Relaxed structures from a DFT study of Na on Al's site at the threading edge (a-type) dislocation in AlN (P63mc)

They can include metastable forms and reference structures, such as a clean host or a free molecule. Learned potentials proposed many of the starting structures, and made any amorphous part.

The defect in the dipole's cell (Al339N340Na), relaxed in r2SCAN:
680
Lattice="26.4386 0 -0.0002 1.6211 26.9622 -0.0001 0 0 9.9566" pbc="T T T"
Al 20.357 21.935 0.024
Al 23.951 21.901 0.015
Al 27.304 22.073 -0.001
Al 22.19 16.073 0.145
N 22.183 17.856 0.099
Al 20.941 19.115 0.165
Al 23.445 19.093 0.168
N 8.981 9.067 1.821
N 18.915 0.217 1.898
N 22.19 0.189 1.897
N 25.486 0.268 1.897
N 2.37 0.419 1.896
N 15.618 0.351 1.898
N 12.298 0.539 1.899
N 5.698 0.584 1.898
N 8.997 0.647 1.899
N 20.568 2.833 1.894
N 23.813 2.845 1.894
N 0.648 2.939 1.895
N 17.318 2.907 1.896
N 3.963 3.102 1.897
N 14.027 3.064 1.898
N 7.324 3.302 1.901
N 10.678 3.281 1.901
N 19.003 5.516 1.892
N 22.19 5.479 1.89
N 25.386 5.525 1.892
N 15.795 5.636 1.897
N 2.175 5.653 1.897
N 12.523 5.849 1.905
N 5.467 5.874 1.905
N 8.985 6.249 1.931
N 20.657 8.175 1.882
N 23.728 8.175 1.882
N 17.608 8.276 1.883
N 26.784 8.28 1.883
N 3.337 8.482 1.879
N 14.623 8.47 1.88
N 11.751 8.746 1.857
N 6.205 8.77 1.856
N 19.203 10.931 1.874
N 22.192 10.859 1.874
N 25.183 10.928 1.874
N 1.68 11.147 1.877
N 16.271 11.147 1.878
N 4.584 11.396 1.871
N 13.368 11.385 1.872
N 7.483 11.635 1.857
N 10.477 11.629 1.857
N 20.703 13.561 1.852
N 23.679 13.554 1.852
N 17.815 13.824 1.876
N 26.571 13.813 1.875
N 3.045 14.052 1.875
N 14.903 14.053 1.875
N 5.978 14.255 1.87
N 8.978 14.323 1.868
N 11.975 14.253 1.87
N 19.361 16.489 1.854
N 25.022 16.468 1.852
N 1.494 16.714 1.875
N 16.448 16.727 1.876
N 4.447 16.898 1.875
N 13.5 16.903 1.875
N 7.459 16.994 1.875
N 10.492 16.995 1.875
N 26.277 19.341 1.85
N 18.095 19.366 1.852
N 2.814 19.523 1.874
N 15.122 19.543 1.874
N 5.877 19.633 1.879
N 12.068 19.645 1.88
N 8.975 19.676 1.881
N 20.383 21.909 1.893
N 23.938 21.884 1.894
N 27.302 22.046 1.902
N 17.046 22.088 1.901
N 4.144 22.207 1.891
N 13.79 22.244 1.891
N 7.372 22.3 1.889
N 10.579 22.314 1.889
N 22.167 24.495 1.903
N 18.84 24.608 1.901
N 25.497 24.559 1.901
N 2.394 24.715 1.896
N 15.519 24.79 1.897
N 5.704 24.869 1.894
N 12.236 24.924 1.895
N 8.977 24.951 1.894
N 22.191 16.066 1.968
N 23.515 19.235 2.025
N 20.87 19.253 2.022
Al 22.185 17.907 2.234
Al 22.195 20.702 2.417
Al 18.657 21.108 2.44
Al 25.683 21.075 2.437
Al 18.93 2.023 2.474
Al 22.19 1.993 2.474
Al 25.465 2.067 2.475
Al 2.334 2.215 2.475
Al 15.646 2.156 2.474
Al 12.323 2.35 2.475
Al 5.671 2.391 2.475
Al 8.998 2.466 2.474
Al 20.588 4.631 2.476
Al 23.797 4.641 2.476
Al 0.586 4.733 2.477
Al 17.375 4.705 2.477
Al 3.86 4.893 2.479
Al 14.123 4.86 2.479
Al 7.224 5.101 2.496
Al 10.783 5.077 2.5
Al 19.101 7.313 2.48
Al 22.192 7.274 2.479
Al 25.288 7.32 2.48
Al 1.916 7.445 2.482
Al 16.044 7.431 2.482
Al 4.904 7.641 2.484
Al 13.059 7.621 2.483
Al 7.718 7.947 2.492
Al 10.23 7.926 2.489
Al 20.679 9.964 2.478
Al 23.705 9.965 2.478
Al 17.678 10.071 2.479
Al 26.711 10.073 2.48
Al 3.216 10.282 2.477
Al 14.739 10.273 2.477
Al 6.113 10.545 2.473
Al 11.84 10.527 2.473
Al 8.978 10.768 2.471
Al 22.19 12.64 2.47
Al 19.202 12.711 2.476
Al 25.181 12.707 2.477
Al 1.659 12.945 2.476
Al 16.29 12.948 2.476
Al 4.572 13.184 2.474
Al 13.379 13.177 2.474
Al 7.494 13.387 2.476
Al 10.461 13.383 2.475
Al 20.673 15.306 2.509
Al 23.705 15.298 2.509
Al 17.832 15.621 2.467
Al 26.552 15.606 2.468
Al 3.025 15.844 2.475
Al 14.921 15.848 2.474
Al 5.977 16.03 2.475
Al 11.973 16.029 2.475
Al 8.976 16.094 2.475
Al 24.953 18.23 2.506
Al 19.425 18.258 2.505
Al 1.379 18.506 2.47
Al 16.556 18.522 2.47
Al 4.375 18.682 2.472
Al 13.567 18.689 2.472
Al 7.437 18.775 2.473
Al 10.514 18.777 2.473
Al 2.558 21.295 2.464
Al 15.366 21.319 2.464
Al 5.784 21.416 2.469
Al 12.162 21.429 2.469
Al 8.977 21.461 2.471
Al 20.483 23.687 2.467
Al 23.845 23.665 2.466
Al 27.203 23.834 2.469
Al 17.138 23.881 2.469
Al 4.084 23.994 2.471
Al 13.846 24.036 2.471
Al 7.356 24.091 2.471
Al 10.599 24.106 2.472
Al 22.169 26.311 2.471
Al 18.865 26.414 2.472
Al 25.473 26.363 2.472
Al 2.359 26.51 2.473
Al 15.545 26.594 2.472
Al 5.684 26.666 2.472
Al 12.249 26.729 2.472
Al 8.978 26.754 2.472
N 22.183 17.85 4.16
N 10.262 7.837 4.344
N 7.688 7.852 4.344
N 8.978 10.738 4.33
N 18.929 2.04 4.385
N 22.191 2.011 4.384
N 25.467 2.089 4.384
N 2.336 2.242 4.385
N 15.644 2.176 4.387
N 5.676 2.417 4.39
N 12.317 2.374 4.391
N 8.997 2.488 4.391
N 20.589 4.642 4.38
N 0.583 4.749 4.381
N 17.378 4.717 4.382
N 23.796 4.654 4.379
N 3.856 4.913 4.386
N 14.126 4.877 4.387
N 7.236 5.129 4.394
N 10.764 5.11 4.393
N 19.104 7.309 4.371
N 22.192 7.274 4.371
N 25.284 7.318 4.371
N 1.902 7.435 4.369
N 16.057 7.418 4.37
N 4.872 7.614 4.363
N 13.09 7.593 4.364
N 20.675 9.952 4.365
N 23.708 9.954 4.365
N 17.67 10.053 4.366
N 26.719 10.057 4.366
N 14.732 10.25 4.366
N 3.222 10.26 4.366
N 6.117 10.516 4.354
N 11.836 10.498 4.356
N 22.189 12.62 4.355
N 19.188 12.692 4.36
N 25.194 12.689 4.359
N 1.677 12.921 4.365
N 16.273 12.922 4.365
N 4.585 13.164 4.362
N 13.365 13.156 4.363
N 7.5 13.369 4.353
N 10.453 13.364 4.353
N 20.655 15.292 4.352
N 23.72 15.285 4.351
N 17.809 15.589 4.358
N 26.574 15.576 4.357
N 3.033 15.83 4.366
N 14.912 15.832 4.366
N 5.982 16.019 4.363
N 11.967 16.017 4.363
N 8.976 16.086 4.362
N 19.418 18.203 4.382
N 24.958 18.174 4.381
N 1.359 18.5 4.374
N 16.575 18.514 4.373
N 4.367 18.68 4.373
N 13.575 18.685 4.373
N 7.435 18.776 4.371
N 10.516 18.777 4.371
N 22.176 20.792 4.372
N 18.664 21.122 4.386
N 25.677 21.093 4.385
N 2.547 21.31 4.384
N 15.377 21.33 4.383
N 5.779 21.429 4.38
N 12.167 21.44 4.379
N 8.978 21.473 4.378
N 20.489 23.697 4.396
N 23.841 23.675 4.396
N 17.138 23.904 4.387
N 27.202 23.861 4.386
N 4.084 24.019 4.384
N 7.358 24.112 4.382
N 10.6 24.125 4.382
N 13.846 24.056 4.384
N 22.168 26.328 4.389
N 18.864 26.431 4.389
N 25.472 26.383 4.388
N 2.362 26.539 4.386
N 15.541 26.618 4.388
N 5.688 26.694 4.386
N 8.98 26.777 4.386
N 12.247 26.751 4.387
Al 20.99 19.042 4.785
Al 23.393 19.015 4.79
Al 5.452 5.882 4.938
Al 12.535 5.855 4.939
Al 8.98 6.307 4.862
Al 8.98 9.008 4.941
Al 22.189 16.172 4.915
Al 18.914 0.24 4.962
Al 22.191 0.213 4.962
Al 25.488 0.296 4.962
Al 15.614 0.375 4.961
Al 2.373 0.45 4.962
Al 5.7 0.609 4.96
Al 12.294 0.563 4.96
Al 8.996 0.667 4.959
Al 17.318 2.928 4.961
Al 20.568 2.853 4.962
Al 23.814 2.867 4.962
Al 0.647 2.965 4.961
Al 3.962 3.129 4.959
Al 14.027 3.087 4.959
Al 7.324 3.328 4.952
Al 10.676 3.309 4.952
Al 19.007 5.528 4.961
Al 22.191 5.492 4.962
Al 25.382 5.539 4.961
Al 15.806 5.645 4.957
Al 2.163 5.665 4.956
Al 20.658 8.175 4.965
Al 23.727 8.176 4.965
Al 17.611 8.27 4.965
Al 26.781 8.275 4.965
Al 3.329 8.466 4.964
Al 14.63 8.453 4.964
Al 6.209 8.733 4.955
Al 11.748 8.71 4.955
Al 19.198 10.922 4.967
Al 22.191 10.853 4.965
Al 25.187 10.92 4.967
Al 1.689 11.126 4.965
Al 16.262 11.125 4.965
Al 4.595 11.373 4.963
Al 13.357 11.361 4.962
Al 7.493 11.607 4.961
Al 10.465 11.6 4.96
Al 20.709 13.555 4.981
Al 23.672 13.55 4.981
Al 17.804 13.793 4.961
Al 26.581 13.784 4.961
Al 3.056 14.031 4.963
Al 14.892 14.03 4.963
Al 5.989 14.236 4.964
Al 11.963 14.233 4.964
Al 8.978 14.308 4.963
Al 19.348 16.418 4.98
Al 25.034 16.397 4.983
Al 1.491 16.691 4.962
Al 16.45 16.702 4.962
Al 4.45 16.884 4.967
Al 13.496 16.888 4.966
Al 7.46 16.985 4.966
Al 10.491 16.986 4.966
Al 26.222 19.336 4.974
Al 18.146 19.359 4.973
Al 2.791 19.519 4.97
Al 15.143 19.536 4.969
Al 5.87 19.634 4.968
Al 12.076 19.644 4.967
Al 8.975 19.678 4.966
Al 20.412 21.891 4.976
Al 23.92 21.869 4.975
Al 17.054 22.106 4.957
Al 27.296 22.069 4.956
Al 4.14 22.225 4.963
Al 7.371 22.315 4.963
Al 10.58 22.327 4.963
Al 13.795 22.257 4.963
Al 22.168 24.514 4.962
Al 18.84 24.622 4.963
Al 25.497 24.578 4.963
Al 2.397 24.744 4.963
Al 15.516 24.813 4.962
Al 5.706 24.894 4.963
Al 12.234 24.944 4.962
Al 8.978 24.971 4.962
N 22.191 16.002 6.696
N 21.315 19.184 6.671
N 23.064 19.17 6.67
N 11.751 8.746 6.836
N 6.205 8.771 6.834
N 8.981 9.068 6.8
N 22.192 10.843 6.849
N 4.584 11.398 6.849
N 7.483 11.636 6.835
N 10.477 11.63 6.836
N 20.697 13.52 6.85
N 23.685 13.515 6.85
N 5.977 14.257 6.848
N 8.978 14.325 6.847
N 11.976 14.255 6.848
N 18.916 0.213 6.876
N 22.19 0.185 6.875
N 15.62 0.346 6.877
N 25.485 0.264 6.875
N 2.37 0.417 6.875
N 12.298 0.537 6.877
N 5.698 0.583 6.876
N 8.998 0.645 6.878
N 20.567 2.831 6.872
N 23.813 2.842 6.872
N 0.647 2.937 6.874
N 17.318 2.905 6.874
N 3.963 3.101 6.875
N 14.028 3.062 6.876
N 7.324 3.302 6.879
N 10.678 3.281 6.879
N 19.002 5.514 6.87
N 22.19 5.477 6.869
N 25.387 5.523 6.87
N 15.795 5.634 6.875
N 2.175 5.652 6.875
N 12.523 5.848 6.883
N 5.467 5.874 6.884
N 8.985 6.249 6.909
N 20.656 8.169 6.86
N 23.729 8.17 6.86
N 17.606 8.273 6.861
N 26.786 8.276 6.861
N 3.337 8.482 6.858
N 14.623 8.47 6.859
N 19.199 10.921 6.853
N 25.188 10.918 6.853
N 1.68 11.148 6.857
N 16.271 11.148 6.857
N 13.369 11.387 6.85
N 17.816 13.824 6.854
N 26.569 13.814 6.853
N 3.042 14.057 6.853
N 14.905 14.057 6.853
N 19.382 16.472 6.86
N 25 16.453 6.86
N 1.468 16.716 6.851
N 16.474 16.728 6.851
N 4.435 16.899 6.854
N 13.511 16.905 6.854
N 7.456 16.994 6.854
N 10.496 16.996 6.854
N 26.1 19.349 6.854
N 18.265 19.372 6.854
N 2.754 19.517 6.86
N 15.181 19.536 6.86
N 5.86 19.63 6.861
N 12.086 19.642 6.861
N 8.975 19.674 6.861
N 23.915 21.848 6.892
N 20.428 21.864 6.892
N 27.295 22.04 6.869
N 17.057 22.081 6.87
N 4.138 22.201 6.869
N 13.797 22.238 6.869
N 7.37 22.297 6.868
N 10.581 22.312 6.868
N 22.169 24.487 6.878
N 25.495 24.548 6.878
N 18.846 24.594 6.879
N 2.393 24.712 6.874
N 15.521 24.786 6.875
N 5.703 24.866 6.873
N 8.977 24.949 6.873
N 12.237 24.922 6.874
Al 8.978 10.769 7.449
Al 20.74 15.294 7.413
Al 23.637 15.288 7.415
Al 14.937 15.854 7.45
Al 19.637 18.243 7.396
Al 24.732 18.219 7.398
Al 1.288 18.501 7.441
Al 16.644 18.516 7.442
Al 4.344 18.682 7.449
Al 13.598 18.689 7.449
Al 22.186 20.79 7.374
Al 18.655 21.144 7.438
Al 25.693 21.117 7.441
Al 2.552 21.296 7.445
Al 15.374 21.319 7.445
Al 5.78 21.414 7.449
Al 12.166 21.427 7.449
Al 8.977 21.46 7.45
Al 20.49 23.681 7.438
Al 23.844 23.662 7.44
Al 27.205 23.833 7.447
Al 17.138 23.88 7.446
Al 4.083 23.991 7.449
Al 13.848 24.033 7.449
Al 7.356 24.089 7.45
Al 22.169 26.308 7.449
Al 18.867 26.408 7.448
Al 25.472 26.358 7.449
Al 15.546 26.592 7.45
Al 18.93 2.021 7.452
Al 22.19 1.991 7.452
Al 25.465 2.065 7.453
Al 2.334 2.214 7.453
Al 15.647 2.153 7.452
Al 12.323 2.349 7.453
Al 5.671 2.39 7.453
Al 8.998 2.465 7.453
Al 20.588 4.629 7.454
Al 23.797 4.639 7.455
Al 0.587 4.732 7.456
Al 17.375 4.704 7.455
Al 3.86 4.892 7.458
Al 14.123 4.859 7.457
Al 7.224 5.101 7.474
Al 10.784 5.077 7.479
Al 19.1 7.31 7.458
Al 22.192 7.272 7.457
Al 25.289 7.318 7.458
Al 1.917 7.443 7.461
Al 16.043 7.429 7.461
Al 4.904 7.641 7.462
Al 13.059 7.621 7.462
Al 7.718 7.948 7.471
Al 10.23 7.927 7.467
Al 20.677 9.958 7.456
Al 23.707 9.959 7.456
Al 17.674 10.066 7.458
Al 26.714 10.069 7.458
Al 3.216 10.283 7.456
Al 14.738 10.274 7.455
Al 6.113 10.547 7.451
Al 11.841 10.529 7.451
Al 22.19 12.615 7.452
Al 19.191 12.7 7.458
Al 25.192 12.696 7.458
Al 1.658 12.949 7.453
Al 16.291 12.951 7.453
Al 4.569 13.187 7.452
Al 13.381 13.18 7.451
Al 7.493 13.389 7.454
Al 10.462 13.384 7.453
Al 17.851 15.62 7.458
Al 26.532 15.607 7.458
Al 3.008 15.851 7.45
Al 5.97 16.033 7.453
Al 11.98 16.032 7.453
Al 8.976 16.096 7.453
Al 7.429 18.775 7.451
Al 10.521 18.777 7.451
Al 10.599 24.105 7.45
Al 2.359 26.508 7.451
Al 5.684 26.664 7.45
Al 12.249 26.727 7.45
Al 8.978 26.752 7.45
Na 22.175 17.654 7.959
N 19.104 7.309 9.35
N 22.192 7.275 9.35
N 25.285 7.319 9.349
N 1.902 7.436 9.348
N 16.057 7.419 9.348
N 4.872 7.614 9.342
N 13.09 7.594 9.342
N 10.262 7.837 9.322
N 7.688 7.852 9.322
N 20.675 9.954 9.344
N 23.709 9.955 9.344
N 17.67 10.056 9.345
N 26.718 10.059 9.345
N 3.221 10.262 9.344
N 14.733 10.252 9.345
N 6.117 10.516 9.332
N 11.836 10.499 9.334
N 8.978 10.739 9.308
N 22.189 12.617 9.337
N 19.183 12.698 9.34
N 25.199 12.694 9.34
N 1.672 12.928 9.343
N 16.277 12.93 9.344
N 4.584 13.165 9.34
N 13.367 13.156 9.341
N 7.5 13.369 9.331
N 10.453 13.364 9.331
N 20.713 15.321 9.312
N 23.663 15.314 9.313
N 17.838 15.606 9.344
N 26.545 15.593 9.343
N 3.023 15.831 9.342
N 14.923 15.833 9.343
N 5.979 16.02 9.341
N 11.971 16.018 9.341
N 8.976 16.086 9.34
N 24.839 18.245 9.274
N 19.537 18.273 9.274
N 1.334 18.491 9.331
N 16.601 18.506 9.332
N 4.357 18.679 9.346
N 13.585 18.684 9.346
N 7.432 18.775 9.348
N 10.518 18.776 9.348
N 18.928 2.041 9.363
N 22.191 2.012 9.362
N 25.467 2.09 9.362
N 2.336 2.243 9.364
N 15.643 2.177 9.364
N 5.676 2.417 9.368
N 12.317 2.374 9.369
N 8.997 2.488 9.369
N 20.589 4.642 9.358
N 0.583 4.75 9.359
N 17.378 4.717 9.36
N 23.796 4.655 9.358
N 3.855 4.913 9.364
N 14.126 4.877 9.365
N 7.236 5.13 9.372
N 10.763 5.11 9.371
N 22.195 20.707 9.418
N 18.651 21.141 9.373
N 25.689 21.112 9.376
N 2.545 21.309 9.363
N 15.379 21.33 9.362
N 5.778 21.429 9.358
N 12.168 21.439 9.358
N 8.978 21.472 9.356
N 20.487 23.709 9.36
N 23.84 23.685 9.361
N 17.136 23.905 9.364
N 27.204 23.861 9.364
N 4.084 24.018 9.362
N 7.357 24.111 9.36
N 10.6 24.124 9.36
N 13.846 24.054 9.362
N 22.168 26.33 9.367
N 18.862 26.435 9.365
N 25.473 26.385 9.364
N 2.362 26.539 9.363
N 15.54 26.619 9.365
N 5.688 26.693 9.364
N 8.98 26.777 9.364
N 12.246 26.751 9.365
Al 8.98 6.307 9.84
Al 18.913 0.242 9.94
Al 22.191 0.214 9.941
Al 25.489 0.297 9.94
Al 15.613 0.378 9.94
Al 2.374 0.451 9.94
Al 5.7 0.609 9.938
Al 12.293 0.564 9.938
Al 8.996 0.667 9.937
Al 17.317 2.929 9.939
Al 20.568 2.854 9.94
Al 23.814 2.868 9.94
Al 0.648 2.966 9.939
Al 3.962 3.129 9.937
Al 14.026 3.088 9.937
Al 7.324 3.328 9.93
Al 10.676 3.309 9.93
Al 19.007 5.528 9.939
Al 22.191 5.493 9.94
Al 25.382 5.54 9.939
Al 15.806 5.646 9.935
Al 2.163 5.666 9.934
Al 5.452 5.883 9.917
Al 12.535 5.856 9.918
Al 20.658 8.176 9.943
Al 23.728 8.177 9.943
Al 17.612 8.271 9.944
Al 26.781 8.277 9.944
Al 3.329 8.467 9.942
Al 14.63 8.454 9.943
Al 6.209 8.734 9.934
Al 11.748 8.711 9.933
Al 8.98 9.008 9.92
Al 19.199 10.924 9.946
Al 22.191 10.852 9.947
Al 25.187 10.922 9.946
Al 1.688 11.13 9.942
Al 16.263 11.129 9.942
Al 4.595 11.373 9.941
Al 13.358 11.362 9.941
Al 7.493 11.607 9.939
Al 10.465 11.601 9.938
Al 20.705 13.56 9.934
Al 23.676 13.554 9.935
Al 17.807 13.804 9.943
Al 26.578 13.795 9.943
Al 3.056 14.032 9.942
Al 14.892 14.031 9.942
Al 5.989 14.236 9.942
Al 11.963 14.233 9.942
Al 8.978 14.308 9.94
Al 24.995 16.444 9.921
Al 19.389 16.464 9.92
Al 1.482 16.691 9.943
Al 16.46 16.702 9.942
Al 4.445 16.883 9.943
Al 13.502 16.887 9.943
Al 7.459 16.985 9.943
Al 10.492 16.986 9.943
Al 18.162 19.348 9.922
Al 26.208 19.325 9.922
Al 2.78 19.513 9.941
Al 15.155 19.53 9.94
Al 5.866 19.632 9.943
Al 12.08 19.641 9.942
Al 8.975 19.677 9.942
Al 4.14 22.223 9.944
Al 7.371 22.314 9.942
Al 10.581 22.326 9.942
Al 13.794 22.256 9.943
Al 22.167 24.518 9.945
Al 18.834 24.631 9.944
Al 25.5 24.584 9.944
Al 2.398 24.746 9.943
Al 15.514 24.815 9.941
Al 5.706 24.894 9.941
Al 12.234 24.944 9.94
Al 8.978 24.971 9.94
Al 17.043 22.111 9.954
